Calculated properties

[PBEsol] ordered In0.5Al0.5Sb (space group P-4m2, #115), Te atom occupying a Sb lattice site (TeSb), 1 in 16: substitution energy E_sub = 0.32 eV
[PBE] AlCuPt2 (space group P4/mmm, #123), Ge atom occupying an Al lattice site (GeAl), 1 in 8: substitution energy E_sub = 1.63 eV